We ran r2SCAN + T-matrix and Boltzmann transport on a Cd-on-C substitution (Cd_C) in 3C-carborundum (charge +1, 3 unpaired electrons, no free-carrier scattering) (remark: this method missed its lab check on dopants that give free carriers; the defect's scattering is probably a little low; leaves out scattering by the defect's spin or reorientation; may not be converged in the phonon mesh) and found that its phonon thermal conductivity at 300 K and a defect density of 1 × 10¹⁷ cm⁻³ is 502 W/m·K, its κ_ph (T = 300 K, n_def = 1 × 10¹⁸ cm⁻³) is 487 W/m·K, its lattice thermal conductivity at 300 K for a defect concentration of 1 × 10¹⁹ cm⁻³ is 397 W/m·K and its k_ph (300 K, defect conc. 1e20 cm⁻³) is 184 W/m·K.